DFT results

## Ga2TeS (P63mc), sheet, 4 layers
rSCAN results
remark: doubtful
IP: 3.85 eV

## Mn2Zn5, (001) film, about 10 Å thick ({11-23} on the underlying hexagonal axes), with Fe for the outermost Mn
DFT-PBEsol results
magnetic moment per atom: 0.77 Bohr magnetons per atom

## Ca5MgGa2 (Fmmm), Cd substituting for Ca (14-fold site), 1 in 20
PET-OMat-S (machine-learned potential) results
substitution energy: 0.05 eV

## Sn₂MnTe₄ (No. 12), (100) surface plane, 13.5 Å thick film
PBEsol+DMFT results
maximum long-time d-shell magnetic moment in the paramagnetic phase: 3.762 μ_B
largest instantaneous d-shell magnetic moment: 3.882 μ_B

## Cu2ZnSiS2Se2 (Fmm2), Ga substituting for Si, 1 in 4
DFT-PBEsol results
substitution energy: -0.10 eV

## beta-MoSi2 (P6222)
TPSSh results
calculated largest spacing between adjacent energy levels near the Fermi level: 0.529 eV
calculated occupied-unoccupied gap: 0.529 eV

## TiNi₂Cu (No. 123), Ni_Cu[0] defect, calculated in a cell of 32 atoms
DFT-r2SCAN results
N(E) within ~0.4 eV of EF: 0.447 states/eV per atom

## ScOCl (No. 59), nanosheet, 1 ML
r²SCAN+rVV10 results
conduction-band effective mass: 1.25 mₑ

## BaSrTe2 (P4/mmm), (110) surface, 6.8 Å film
DFT-HSE06 results
calculated lowest direct band-gap energy E_dir: 2.660 eV

## HgWO₄ (No. 15), S_O defect (4-fold site), 1 of 16 replaced
CAM-B3LYP results
calculated largest spacing between adjacent energy levels near the Fermi level: 6.216 eV
calculated occupied-unoccupied gap: 6.216 eV

## BaMg₆Al₂ (No. 123), Au_Mg defect (14-fold site), Au doping level: 8.33%
DFT (LDA) results
N(E) within ~0.4 eV of EF: 0.456 states/eV per atom

## In₂TiO₃ (No. 62), (100) surface plane, 12.0 Å thick film
DFT-PBEsol results
surface energy σ: 0.35 J m-2

## Ti6CrMnIr4 (Amm2)
PET-OMat-S (machine-learned potential) results
transverse sound velocity vt of the polycrystalline aggregate: 2.937 km/s
elastic Debye temperature θD: 400.5 K

## Zr₃Ta₂AlC₂ (No. 156)
TM results
N(E) within ~0.4 eV of EF: 0.636 states/eV per atom

## Sc₅RuPd₄ (No. 123), (110) surface plane, 6.9 Å thick film
DFT-r2SCAN results
surface energy σ: 1.50 J m-2

## W₂B (No. 140)
BEEF-vdW results
N(E) within ~0.4 eV of EF: 0.541 states/eV per atom

## CuCr₂Se₄ (No. 141), Bi_Cu defect, 1 of 4 replaced
DFT-HSE06 results
net magnetic moment of the simulation cell (spin only): 22.02 μ_B
largest atomic spin magnetic moment: 3.199 μ_B

## Al₈PAs₃Sb₄ (No. 6), Zn_Al defect (site 7 of 8), 1 of 16 replaced
PET-OMat-S (machine-learned potential) results
substitution energy: 0.53 eV

## Sc₅Fe₂Cu (No. 69), Vac_Sc[0] defect (5-fold site), calculated in a cell of 32 atoms
HISS results
N(E) within ~0.4 eV of EF: 0.576 states/eV per atom
spin polarization around the Fermi energy: -4.16 %
net magnetic moment of the simulation cell (spin only): 9.038 μ_B
largest atomic spin magnetic moment: 2.877 μ_B

## MgS (No. 186), P_S defect (site 2 of 3), 1 of 24 replaced
DFT-r2SCAN results
net magnetic moment of the simulation cell (spin only): 1 μ_B
largest atomic spin magnetic moment: 0.328 μ_B

## SnHg₃S₄ (No. 121), (100) surface plane, 15.0 Å thick film
DFT-PBEsol results
surface energy σ: 0.32 J m-2

## V₂Pd (No. 227)
N12 results
N(E) within ~0.4 eV of EF: 0.998 states/eV per atom

## Pb₂Cd₂S₃Se (No. 166), Te_Se defect, 1 of 4 replaced
optPBE-vdW results
remark: doubtful: it includes the strain energy of another functional's geometry
substitution energy: 0.69 eV

## Zr4GaSnC2 (P-6m2)
DFT-HSE06 results
N(E) within ~0.4 eV of EF: 0.259 states/eV per atom

## Pd₃Au (No. 139), (100) surface plane, 3.9 Å thick film
DFT-r2SCAN results
N(E) within ~0.2 eV of EF: 1.821 states/eV per atom

## Ni₇Cu₂ (No. 189)
BEEF-vdW results
remark: doubtful: it includes the strain energy of another functional's geometry
heat of formation: 0.11 eV/atom

## Co₂AlSi₂ (No. 164)
r²SCAN+SOC results
N(E) within ~0.4 eV of EF: 0.324 states/eV per atom

## Sr₅Pb₃F (No. 69), Vac_Sr[0] defect (4-fold site), 36-atom simulation cell, with respect to the elemental phases
DFT (LDA) results
remark: doubtful: it includes the strain energy of another functional's geometry
energy of formation: 2.73 eV

## KCo₂Se₂ (No. 139)
DFT-HSE06 results
remark: doubtful: it relaxed to a cell whose proportions differ from the given one's by over 8%
magnetic moment per atom: 1.00 Bohr magnetons per atom

## TaNb₅As₂P₄ (No. 1), Vac_P[0] defect (site 3 of 4), calculated in a cell of 48 atoms
MS0 results
calculated occupied-unoccupied gap: 0.000 eV

## Ta2CoRu3 (R-3m)
OFR2 results
N(E) within ~0.4 eV of EF: 1.196 states/eV per atom

## L1₁-ordered PtCu, Ag_Pt defect, 1 of 16 replaced
DFT-r2SCAN results
substitution energy: 0.80 eV